Simulation summary

| compound | space group | system | method | remark | only stable charge state [e] |
|---|---|---|---|---|---|
| Ga7AlAs8 | F-43m, #216 | La_Ga, ordered alloy, Wyckoff position 4a, coordinated by 4 As at an average distance of 2.46 Å | hybrid DFT (HSE06) | a further charge may be stable | 0.00 |